Simulation summary

isolated Cu adatom on Cu(100) with in-surface Ru at a concentration of 1/4 ML by transition-state theory on PBEsol (remark: not checked against measurements; the added element's arrangement is assumed; the prefactor is assumed, and may be tenfold off) → atomic exchange rate per path, adatom with surface atom, at 25 °C 0.067 s⁻¹, atomic exchange rate per path, adatom with surface atom, at 100 °C 38 s⁻¹, atomic exchange rate per path, adatom with surface atom, at 250 °C 53000 s⁻¹, atomic exchange rate per path, adatom with surface atom, at 400 °C 2.9e+06 s⁻¹
single Ru adatom on the Mo(110) surface alloy with 25 at.% Au in the outermost layer by transition-state theory on RPBE with r2SCAN+rVV10's prefactor (remark: not checked against measurements; the added element's arrangement is assumed; the prefactor is assumed, and may be tenfold off) → atomic exchange rate per path, adatom with surface atom, at 25 °C 5.0 s⁻¹, atomic exchange rate per path, adatom with surface atom, at 100 °C 1100 s⁻¹, atomic exchange rate per path, adatom with surface atom, at 250 °C 490000 s⁻¹, atomic exchange rate per path, adatom with surface atom, at 400 °C 1.5e+07 s⁻¹